DFT results

According to r2SCAN, a Ta-on-Ga substitution in zinc-blende GaAs (space group F-43m) (charge state +2) (remark: such values missed their lab check; one k-point can split like atoms by about 0.3 eV) has an initial-state E_B(defective) − E_B(pristine) for As 3d, averaged over 4 atoms 2.5 Å from the defect center of 0.54 eV.